Calculated properties

$\mathrm{Si_{Ge}}$ in rhombohedral Zn$_2$Mg$_2$BaGe$_2$ [R$\bar{3}$m] (site fraction 1/8) was studied in r2SCAN meta-GGA (remark: doubtful), where its density of electronic states g(E) within roughly 0.4 eV on either side of the Fermi level equals 0.208 states/eV per atom.

A neutral Se vacancy (site 2 of 3) in Cd5SSe3Te [Cm] (30-atom cell) was studied in HSE06 hybrid DFT, where its mean radial displacement of the defect's first coordination shell (positive outward) equals -0.278 angstrom and its maximum change in position of a host atom equals 0.659 angstrom.

$\mathrm{Au_{Co}}$ in tetragonal cobalt distannide (CoSn$_2$) [I4/mcm] (site fraction 1/8) was studied in DFT-LDA, where its density of electronic states g(E) within roughly 0.4 eV on either side of the Fermi level equals 0.537 states/eV per atom.

Within MACE-MPA-0 (machine-learned potential), rhombohedral In$_8$La$_3$Ca [R3m] is found to have an isotropic shear modulus μ (Hill approximation) of 23.83 GPa, a Hill Young's modulus E$_H$ of 60.44 GPa, a single-crystal elastic constant C11 of 75.60 GPa, a single-crystal elastic constant C12 of 27.73 GPa, a single-crystal elastic constant C13 of 26.60 GPa and a single-crystal elastic constant C33 of 77.61 GPa.

Within HSE12, the (110) surface of Zr3Ti2Ag [P4/mmm] (10.8 Å film) is found to have a work function of 3.9 eV.

Within r²SCAN+SOC, tetragonal ZnAgZr$_4$(101) surface [P4/mmm] (9.4 Å thick layer) is found to have a work function of 3.2 eV.

Within r2SCAN meta-GGA, tetragonal AlCu$_2$Ni(100) surface [I4/mmm] (3.5 Å thick layer) is found to have an average nearest-neighbor distance of 2.403 angstrom, a film thickness measured between the outermost atomic centers of 1.764 angstrom and a minimum interatomic distance of 2.341 angstrom.

Neutral $\mathrm{B_{i}}$ in rhombohedral AuPt$_3$ [R$\bar{3}$m] (simulation box of 36 atoms) was studied in HSE06 hybrid DFT, where its density of electronic states g(E) within roughly 0.4 eV on either side of the Fermi level equals 0.773 states/eV per atom.

monoclinic Ga$_2$Al$_2$Mn$_3$YO$_{12}$ [C2/m] was studied in DFT-LDA (remark: not the ground state), where its highest spin magnetic moment among all atomic sites equals 3.911 μB.

Within HSE06 hybrid DFT, tetragonal AlAg$_7$(100) surface [I4/mmm] (4.0 Å thick layer) (remark: doubtful: it includes the strain energy of another functional's geometry) is found to have a surface energy σ of 0.9 J m-2.

Within DSH, $\mathrm{Ge_{P}}$ (next to 1 P) in orthorhombic Ba$_5$P$_4$ [Cmce] (site fraction 1/16) (remark: doubtful) is found to have a theoretical largest spacing between adjacent energy levels near the Fermi level of 0.743 eV.

A free-standing 2D crystal of monoclinic Pt$_2$VSSe$_5$ [Cm] (1-layer-thick film) was studied in rVV10, where its highest spin magnetic moment among all atomic sites equals 1.087 μB.

The (311) surface of Ag [Fm-3m] (12.2 Å film) was studied in r²SCAN+rVV10, where its density of electronic states g(E) within roughly 0.2 eV on either side of the Fermi level equals 0.249 states/eV per atom.

$\mathrm{Ta_{Sc}}$ (3-fold site) in hexagonal InSc$_4$N$_3$ [P6$_3$/mmc] (site fraction 1/24) was studied in HSE06 hybrid DFT, where its density of electronic states g(E) within roughly 0.4 eV on either side of the Fermi level equals 0.204 states/eV per atom.

tetragonal Sr$_4$Sb$_2$N(100) surface [I4/mmm] (10.0 Å thick layer) was studied in r2SCAN meta-GGA, where its density of electronic states g(E) within roughly 0.2 eV on either side of the Fermi level equals 1.087 states/eV per atom.

tetragonal AuPd$_2$Y$_2$(100) surface [P4/mbm] (14.8 Å thick layer) was studied in HSE06 hybrid DFT (remark: doubtful: it includes the strain energy of another functional's geometry), where its surface energy σ equals 1.2 J m-2.

Within HSE06 hybrid DFT, neutral $\mathrm{Vac_{Mg}}$ in orthorhombic AgYMg$_2$ [Cmcm] (simulation box of 32 atoms) is found to have a density of electronic states g(E) within roughly 0.4 eV on either side of the Fermi level of 0.528 states/eV per atom.

Within r2SCAN meta-GGA, LaCu2InO4 [P-3m1] (remark: doubtful) is found to have a m$_h$* (harmonic average over directions) of 3.627 mₑ.

tetragonal AgFeSc$_2$(110) surface [P4/mmm] (8.8 Å thick layer) was studied in DFT (PBEsol) (remark: doubtful), where its work function equals 3.8 eV.

L12 Cu$_3$Pd [Pm$\bar{3}$m] was studied in SOGGA, where its density of electronic states g(E) within roughly 0.4 eV on either side of the Fermi level equals 0.413 states/eV per atom.

Within r²SCAN+rVV10, Co3Pd [P4/mmm] is found to have a density of electronic states g(E) within roughly 0.4 eV on either side of the Fermi level of 0.790 states/eV per atom, a spin polarization P close to the Fermi level of -64.53 % and a highest spin magnetic moment among all atomic sites of 2.077 μB.

Within r2SCAN meta-GGA, neutral $\mathrm{Vac_{Ga}}$ (next to 3 As and 1 P) in rhombohedral Al$_4$Ga$_3$P$_6$As [R3m] (simulation box of 56 atoms) (remark: doubtful: the moment doesn't fit the electron count, so bands are partly filled on this k-mesh) is found to have a total spin magnetic moment of the cell of 1.222 μB and a highest spin magnetic moment among all atomic sites of 0.380 μB.

Neutral $\mathrm{N_{i}}$ in orthorhombic WYN$_3$ [Pmc2$_1$] (relative to the pure elements, supercell of 30 atoms) was studied in r2SCAN meta-GGA, where its defect formation enthalpy ΔH$_f$ equals 2.9 eV.

Neutral $\mathrm{Vac_{Zr}}$ in tetragonal Ga$_2$Cu$_2$NiPdZr$_2$ [P$\bar{4}$m2] (simulation box of 32 atoms) was studied in r2SCAN meta-GGA, where its mean radial displacement of the defect's first coordination shell (positive outward) equals -0.269 angstrom and its maximum change in position of a host atom equals 1.064 angstrom.